First-principles data

With r²SCAN+rVV10, we obtain for polar o-ZrO₂ co-doped on the cation sublattice with Zn (3.12%) and Mo (3.12%) (fully relaxed, single Zr₃₀ZnMoO₆₄ SQS) an average polar anion displacement relative to the fluorite structure of 0.280 Å.